{"formula": "wz-AlN:Be,Hf with 4.17% Be and 4.17% Hf as percentages of all cation sites", "case": "zero pressure, one Al₄₄Be₂Hf₂N₄₈ SQS", "xc": "DFT-LDA", "remark": "the same calculation in r2SCAN+rVV10 missed its lab check", "optical dielectric constant normal to the c-axis": 4.63, "ε∞ (E ∥ c)": 4.88}